{"compound": "hydroxylated monoclinic ZrO2(-111), with 4.5 bridging OH per nm²", "system": "surface Zr atom (bonded to 6 O, and to O of the adsorbate; 1.8 Å below the adsorbate-free surface's top heavy atom; one of 2 alike) beside reacted HCOOH (split into CHO2 (on Zr) and H (on O)), coverage 0.75 per nm²", "method": "r²SCAN ΔSCF on r²SCAN+rVV10 geometries", "remark": "its lab check passed, but had no case like this; its calibration, in a metal, may not carry over; other products may be lower; less sure for a transition metal in a compound", "zirconium 3d5/2 ionisation energy referred to the adsorbate-free surface's vacuum level after calibration against a single measured line [eV]": 186.23}